DFT results

With r2SCAN-D4//ωB97X-D3(BJ), we obtain for the loss of Cl⁻ from ZrCl4 on gas-phase electron attachment to leave neutral ZrCl3 (remark: not checked against measurements) a 0 K thermochemical limit for the reaction of 1.37 eV.